Calculated properties

Formula & Case & Functional & Remark & Result \\
\hline
amorphous Ga-Zn oxide (Ga:Zn = 5:1) & Ga atom (neighbours O at 1.89, 1.90, 1.92, 2.04 and 2.07 Å; nearest metal Ga at 2.93 Å; 4.33 Å from the defect) at an O vacancy (charge +1; the missing O was bonded to 3 Ga; nearest metals Ga at 1.8 Å, Ga at 2.0 Å, Ga at 2.3 Å, Ga at 3.2 Å and Ga at 3.7 Å) & LAK on r2SCAN geometries & a learned potential made the glass; this form is never the stable one in HSE06 & N$_{s}$↑ − N$_{s}$↓ in the atom's PAW sphere 0.003 electrons; n$_{p}$↑ − n$_{p}$↓ within the atomic PAW sphere 0.003 electrons; n$_{d}$↑ − n$_{d}$↓ in the atom's PAW sphere 0.001 electrons \\
a rearranged form of bare monoclinic HfO2(001), after adsorbing 5.7 HBr per nm² & 1.05 nm² cell & r2SCAN+rVV10 & a rebuilt layer, which a real surface needn't reach; from a provisional projection & pre-modification mean ICOHP of the back bonds to O that survive, at surface Hf that becomes bonded to 1 added Br -5.39 eV; final-state average ICOHP of the unbroken back bonds to O of surface Hf atoms having 1 added Br neighbors -4.81 eV \\
scission of Al(C$_{2}$H$_{5}$)$_{3}$Br* into Al(C$_{2}$H$_{5}$)$_{3}$* and Br* on γ-TiAl(110) terminated by Al & - & rev-vdW-DF2 & this method puts whole depositions too far uphill & surface reaction energy ΔE, each adsorbate in its own cell -0.11 eV \\
bare α-MoO3(010) & ligand transfer O* + TiF4 → O-TiF3* + F*, which hands F to a top Mo atom (originally bonded to 6 O), 1.29 nm² cell & transition-state theory on rev-vdW-DF2//r2SCAN+rVV10 & not checked against measurements; a lower path may exist; the slab may be too thin & log10 of the rate per empty site in s⁻¹ for gas-phase reactant at 1 Torr crossing the barrier at 150 °C -7.2; log10 of the rate per empty site in s⁻¹ for gas-phase reactant at 1 Torr crossing the barrier at 250 °C -5.6; log10 of the rate per empty site in s⁻¹ for gas-phase reactant at 1 Torr crossing the barrier at 350 °C -4.5; log10(k/s⁻¹) from the adsorbed state at 150 °C 1.5; log10(k/s⁻¹) from the adsorbed state at 250 °C 3.5; log10(k/s⁻¹) from the adsorbed state at 350 °C 4.9 \\
the gas-phase dissociative electron attachment e⁻ + SnMe(NMe2)3 → SnMe(NMe2)2 + NMe2⁻ & - & ωB97M-V//ωB97X-D3(BJ) & not checked against measurements & 0 K thermochemical limit for the reaction 2.08 eV \\
a-InGaZnO$_{4}$ model prepared by cooling at 270 K/ps & H atom (neighbours Ga at 1.65 Å (which has 3 O), In at 2.05 Å (5 O); nearest O at 2.69 and 2.79 Å) at an O vacancy holding two H (charge +2; as one H on metal and a hydroxyl; the missing O was bonded to 1 In, 1 Ga and 2 Zn; nearest metals Ga at 1.8 Å, In at 2.1 Å, Zn at 2.4 Å, Zn at 2.5 Å and In at 3.5 Å) & LAK on r2SCAN geometries & such values missed their lab check, which had only other elements; a learned potential made the glass & ²H quadrupole coupling constant C_Q 0.078 MHz; electric-field-gradient (EFG) asymmetry η 0.11 \\
Pb grown pseudomorphically on W(100) & - & DFT (PBEsol) & the same calculation in r2SCAN+rVV10 missed its lab check on wetting & differential formation energy per atom of monolayer 1, unstrained bulk metal reference (wetting if negative) -1.34 eV; formation energy per atom of monolayer 2 relative to the unstrained bulk metal 0.08 eV; change in surface energy on adding the first monolayer, relative to the bulk metal -2.16 J m⁻²; energy of the substrate-capped first monolayer relative to the uncapped overlayer, per film atom 4.48 eV \\
the reaction Ta((CH3)3CN)(N(CH3)2)2(NH3)* → Ta((CH3)3CN)(N(CH3)2)2* + NH3* on N-terminated ε-TaN(10-11) & - & rev-vdW-DF2 & this method missed its lab check & forward barrier E$_{a}$,fwd, referenced to the adsorbed reactant 0.43 eV \\